Cu in Fm-3m, randomly placed W atoms on Cu sites, 12.0 per 100 lattice sites, atoms at rest, averaged over directions by LDA + Kubo-Greenwood on PBEsol geometries -> ρ0 135 μΩ·cm, residual resistivity per unit defect concentration 11 μΩ cm per % of sites
rhodium metal in Fm-3m, Re randomly substituted for Rh, 12.0 per 100 lattice sites, atoms at rest, averaged over directions by PBEsol + Kubo-Greenwood -> ρ0 19.5 μΩ·cm, residual resistivity per unit defect concentration 1.6 μΩ cm per % of sites